Calculated properties

Crystal	Symmetry	Case	Method	Calculated bandgap including spin-orbit coupling (negative if the bands overlap) [eV]
LiTl5Ag4S10	No. 82	temperature: 300, doping: 20	r²SCAN	0.12